DFT results

Calculations on LaAuOS (space group Cmme) with DFT (PBEsol) yield a CBM effective mass of 0.30 mₑ.
Calculations on InAl3P4 (space group P-4m2) (at 0.5 GPa) with DFT (PBEsol) yield a calculated bandgap of 1.4 eV.
With DFT (PBEsol), we obtain for TaN (space group Pm-3m) a D(E) averaged from about 0.4 eV below to about 0.4 eV above EF of 0.656 states/eV per atom and a max. Γ phonon freq. (computed cell) of 664.4 cm⁻¹.
With SevenNet-0 (machine-learned potential), we obtain for LaLiSTe (space group R-3m) (+1.5% (10-10) biaxial strain) a frequency of the lowest Γ-point optical mode (negative values denote imaginary frequencies) of 48.29 cm⁻¹.
Calculations on Cd2Zn3Se3Te2 (space group R3m) ((11-20) in-plane biaxial strain of +1%, no out-of-plane cell relaxation) with HISS+SOC yield a calculated bandgap of 0.9 eV.
Calculations on NaAg3HfS4 (space group P-43m) (shear strain of +1.12% between the [001] and [110] directions) with DFT (PBEsol) yield a calculated Eg (direct) of 1.731 eV.
With HSE06 hybrid DFT, we obtain for La3Y3Hg3Mg2Al (space group Imm2) a cell volume per atom of 28 Å3/atom.
With DFT-LDA, we obtain for CoNi3Pd2 (space group P3m1) a D(E) averaged from about 0.2 eV below to about 0.2 eV above EF of 1.502 states/eV per atom, an electron spin polarization in an energy window around EF of -63.13 % and a maximum atom-resolved spin moment of 1.706 Bohr magnetons.
Calculations on ordered In0.2Al0.8P (space group I-4m2) with DFT-LDA yield a direction-averaged hole mass mh (harmonic mean) of 0.327 mₑ.
With r2SCAN meta-GGA, we obtain for Sr4SnS5 (space group R-3m) a direction-averaged hole mass mh (harmonic mean) of 3.732 mₑ.
Calculations on Zr3Co4Ge4 (space group Immm) (-1.6% (001) biaxial strain) with DFT (PBEsol) (remark: without LO-TO splitting) yield an ω_max(Γ) of 323 cm⁻¹.
Calculations on Zn2InAl2 (space group I4/mmm) with DFT (PBEsol) (remark: without LO-TO splitting) yield an ω_max(Γ) of 302 cm⁻¹.